Simulation summary

PET-OMat-S (machine-learned potential) predicts that K₂CdSe₂O₆ (R3̄m, #166) ((0001) biaxial strain, ε = -1%) has an energy relative to the unstrained structure of 1.237 meV atom⁻¹ and a direction-averaged in-plane stress σip (positive for tension) of -1.171 GPa.
PET-OMat-S (machine-learned potential) gives a sheet of MoSe2 (+2.4% uniaxial strain in its plane, at right angles to a shortest lattice vector, other dimensions held) an energy relative to the unstrained structure of 5.215 meV atom⁻¹ and a 2D uniaxial stress σ (positive in tension) of 2.187 N/m.
DFT-PBE gives YZnGaO4 (R3m) (+0.8% biaxial strain in the (10-10) plane) an energy relative to the unstrained structure of 1.195 meV atom⁻¹ and a direction-averaged in-plane stress σip (positive for tension) of 1.802 GPa.
PET-OMat-S (machine-learned potential) gives Ba2ZrPbO6 (P4/mmm) (+0.5% biaxial strain in the (110) plane) an energy relative to the unstrained structure of 0.620 meV atom⁻¹ and a direction-averaged in-plane stress σip (positive for tension) of 1.256 GPa.
DFT-r2SCAN gives a two-dimensional crystal of PdSeO₃ (both in-plane lattice constants changed by +3%) (remark: doubtful: it includes the strain energy of another functional's geometry) an energy relative to the unstrained structure of 1.163 meV atom⁻¹.
MACE-MPA-0 (machine-learned potential) predicts that ordered Sn₀.₂₅Si₀.₂₅Ge₀.₅ (R3m, #160) (ε_biax = +1.6% in the (0001) plane, all other strains zero) has an energy relative to the unstrained structure of 5.560 meV atom⁻¹ and a direction-averaged in-plane stress σip (positive for tension) of 2.102 GPa.
PBE+D3(BJ) predicts that ordered MoSe₁.₅Te₀.₅ (P3m1, #156) ((0001) biaxial strain, ε = -2.25%) has an energy relative to the unstrained structure of 14.42 meV atom⁻¹ and a direction-averaged in-plane stress σip (positive for tension) of -5.011 GPa.
DFT-PBEsol predicts that ordered Si₀.₅Sn₀.₅ (R3̄m, #166) (ε_biax = +2% in the (112̄0) plane, all other strains zero) has an energy relative to the unstrained structure of 9.569 meV atom⁻¹ and a direction-averaged in-plane stress σip (positive for tension) of 2.737 GPa.
PET-MAD-S 1.6 (machine-learned potential) gives ordered Ga₀.₅Al₀.₅N (R3̄m, #166) (ε_biax = +2% in the (0001) plane, all other strains zero) an energy relative to the unstrained structure of 14.74 meV atom⁻¹ and a direction-averaged in-plane stress σip (positive for tension) of 12.95 GPa.
MACE-MPA-0 (machine-learned potential) predicts that IrPd₃Si₄ (Pm, #6) (+3% strain applied along the [001] axis) has an energy relative to the unstrained structure of 5.147 meV atom⁻¹ and a uniaxial stress σ (positive in tension) of 3.744 GPa.
PET-OMAD-S+D3(BJ) (machine-learned potential) gives BaZnAsF (P4/nmm, #129) (-2.4% strain applied along the [100] axis) an energy relative to the unstrained structure of 3.426 meV atom⁻¹ and a uniaxial stress σ (positive in tension) of -2.282 GPa.
PET-OMat-S (machine-learned potential) predicts that Co₂P (Fm3̄m, #225) ((001) biaxial strain, ε = +0.75%) has an energy relative to the unstrained structure of 1.957 meV atom⁻¹ and a direction-averaged in-plane stress σip (positive for tension) of 3.652 GPa.
SevenNet-0 (machine-learned potential) gives LaYCo₄P₄ (C2/m, #12) ((001) biaxial strain, ε = -2%) an energy relative to the unstrained structure of 7.526 meV atom⁻¹ and a direction-averaged in-plane stress σip (positive for tension) of -4.257 GPa.
PBE+D3(BJ) gives Hf3Zr2S5Te5 (P3m1) (+1.5% biaxial strain in the (0001) plane, other dimensions held) an energy relative to the unstrained structure of 4.054 meV atom⁻¹ and a direction-averaged in-plane stress σip (positive for tension) of 1.792 GPa.
PET-OMAD-S (machine-learned potential) gives MgZnSe2 (P4/mmm) (+6.75% shear strain between [110] and [001]) an energy relative to the unstrained structure of 10.03 meV atom⁻¹ and a shear stress τ of 2.535 GPa.
DFT-PBEsol predicts that ordered Sn₀.₂Si₀.₈C (P3m1, #156) ((0001) biaxial strain, ε = -0.8%) has an energy relative to the unstrained structure of 2.402 meV atom⁻¹ and a direction-averaged in-plane stress σip (positive for tension) of -4.183 GPa.
MACE-MPA-0 (machine-learned potential) predicts that h-WO₃ (P6/mmm, #191) (uniaxial ε_[112̄0] = +1%, ε⊥ = 0) has an energy relative to the unstrained structure of 1.602 meV atom⁻¹ and a uniaxial stress σ (positive in tension) of 3.266 GPa.
PET-OMAD-S (machine-learned potential) gives HfSnO₄ (Cmmm, #65) ((001) biaxial strain, ε = +3%) an energy relative to the unstrained structure of 21.23 meV atom⁻¹ and a direction-averaged in-plane stress σip (positive for tension) of 8.789 GPa.
rev-vdW-DF2 gives PbWS₂Se₂ (P2/m, #10) (+0.8% strain applied along the [001] axis) an energy relative to the unstrained structure of 0.375 meV atom⁻¹ and a uniaxial stress σ (positive in tension) of 0.519 GPa.
CHGNet 0.3.0 (machine-learned potential) predicts that B2 ScRu ((001) biaxial strain, ε = +0.75%) has an energy relative to the unstrained structure of 0.758 meV atom⁻¹ and a direction-averaged in-plane stress σip (positive for tension) of 0.975 GPa.
DFT-PBEsol gives Cd2SeTe (R3m) (-3.6% biaxial strain in the (0001) plane, other dimensions held) (remark: doubtful) an energy relative to the unstrained structure of 30.23 meV atom⁻¹.
SevenNet-l3i5+D3(BJ) (machine-learned potential) predicts that PbSiP₂ (P3m1, #156) ((0001) biaxial strain, ε = -1.6%) has an energy relative to the unstrained structure of 2.767 meV atom⁻¹ and a direction-averaged in-plane stress σip (positive for tension) of -1.112 GPa.
DFT-PBE predicts that InAl3O6 (R3) (-1.5% biaxial strain in the (10-10) plane) has an energy relative to the unstrained structure of 5.594 meV atom⁻¹ and a direction-averaged in-plane stress σip (positive for tension) of -5.919 GPa.
DFT-PBE predicts that Si₂N₂O (Cmc2₁, #36) (uniaxial ε_[100] = +2%, ε⊥ = 0) (remark: doubtful) has an energy relative to the unstrained structure of 4.512 meV atom⁻¹.
DFT (LDA) predicts that cubic BaTiO3 (Pm-3m) (+1.6% biaxial strain in the (001) plane, other dimensions held) has an energy relative to the unstrained structure of 8.195 meV atom⁻¹ and a direction-averaged in-plane stress σip (positive for tension) of 6.796 GPa.
PET-OMat-S+D3(BJ) (machine-learned potential) gives berndtite (SnS₂) (P3̄m1, #164) ((0001) biaxial strain, ε = -3.6%) an energy relative to the unstrained structure of 31.10 meV atom⁻¹ and a direction-averaged in-plane stress σip (positive for tension) of -6.259 GPa.
PET-OMat-S (machine-learned potential) predicts that Ga₄Al₂P₃As₃ (Cm, #8) (+1% strain applied along the [010] axis) has an energy relative to the unstrained structure of 0.734 meV atom⁻¹ and a uniaxial stress σ (positive in tension) of 1.072 GPa.
optB88-vdW gives Zn₂SnSiO₆ (R3, #146) (+2.25% shear, axes [0001] and [11̄00]) an energy relative to the unstrained structure of 1.397 meV atom⁻¹ and a shear stress τ of 1.971 GPa.
PBE+D3(BJ) predicts that TiS₂ (P3̄m1, #164) ((0001) biaxial strain, ε = +2.4%) has an energy relative to the unstrained structure of 9.657 meV atom⁻¹ and a direction-averaged in-plane stress σip (positive for tension) of 3.752 GPa.
DFT (LDA) predicts that α-Ta₅Si₃ (ε_biax = +1% in the (001) plane, all other strains zero) (remark: doubtful) has an energy relative to the unstrained structure of 5.274 meV atom⁻¹.
PET-MAD-S 1.6+D3(BJ) (machine-learned potential) predicts that a sheet of LaOBiS2 (+1% biaxial strain in its plane) has an energy relative to the unstrained structure of 2.114 meV atom⁻¹ and an avg. in-plane σ2D (tension > 0) of 2.038 N/m.
PBE+D3 gives tetragonal NaAlH₄ (ε_biax = -4.5% in the (001) plane, all other strains zero) an energy relative to the unstrained structure of 10.20 meV atom⁻¹ and a direction-averaged in-plane stress σip (positive for tension) of -3.207 GPa.